r2SCAN predicts that K3GaO3 in C2/m has a density of 3.15 g cm⁻³, an E_hull (compound itself excluded from the hull) of -34 meV atom⁻¹ and a cohesive energy of 3.76 eV/atom.